Within r2SCAN, IrAgAc₂O₈ (P1̄, #2) is found to have a formation energy of -1.82 eV atom⁻¹.
Within r2SCAN+U, UPaCo₂O₈ (I4̄m2, #119) is found to have a formation energy of -2.60 eV atom⁻¹.
Al₅Pt₃Si (C2/c, #15) was studied in r2SCAN, where its formation energy equals -0.91 eV atom⁻¹.
Within r2SCAN, In₂Ag₃La₄ (C2/m, #12) is found to have a formation energy of -0.42 eV atom⁻¹.
PdIrLa₂Si₄ (Amm2, #38) was studied in r2SCAN, where its formation energy equals -0.96 eV atom⁻¹.
InAcPbCl₆ (P4₂nm, #102) was studied in r2SCAN+rVV10, where its formation energy equals -1.89 eV atom⁻¹.
VCsCl₁₄ (C2, #5) was studied in r2SCAN+rVV10, where its formation energy equals -0.79 eV atom⁻¹.
C₃H₆N₄O₃ (C2/c, #15) was studied in r2SCAN+rVV10, where its formation energy equals -0.64 eV atom⁻¹.
Within r2SCAN, Rh₉Ti₃Y₃Si₂ (P6̄2m, #189) is found to have a formation energy of -0.95 eV atom⁻¹.
Zn₂MgSr₈ (C2/m, #12) was studied in r2SCAN, where its formation energy equals -0.03 eV atom⁻¹.
PtPd₃Tl₂S₆ (P3̄m1, #164) was studied in r2SCAN, where its formation energy equals -0.49 eV atom⁻¹.
Within r2SCAN, AlPdRuSc (Pmmm, #47) is found to have a formation energy of -0.87 eV atom⁻¹.
GdYBiO2 (I4mm) was studied in r2SCAN, where its formation energy equals -2.90 eV atom⁻¹.
Zn₂Ni₂Mg (P4/mbm, #127) was studied in r2SCAN, where its formation energy equals -0.18 eV atom⁻¹.
Within r2SCAN+rVV10, ZnGdKS₃ (Cmcm, #63) is found to have a formation energy of -1.73 eV atom⁻¹.
CrNbB₄ (Immm, #71) was studied in r2SCAN, where its formation energy equals -0.52 eV atom⁻¹.